Simulation summary

A Zn atom (bonded to 3 O; to 4 O without the defect; 1.71 Å from the defect) at an O vacancy (charge 0; the missing O was bonded to 2 In and 2 Zn; nearest metals Zn at 1.7 Å, In at 2.1 Å, In at 2.1 Å, Zn at 2.7 Å and Zn at 3.3 Å) in amorphous In-Zn mixed oxide with a molar In-to-Zn ratio of 1:2 was studied in LAK on r2SCAN geometries (remark: such values missed their lab check; a learned potential made the glass; it may ionize in a larger cell), where its quadrupole coupling C_Q of ⁶⁷Zn equals 19.1 MHz.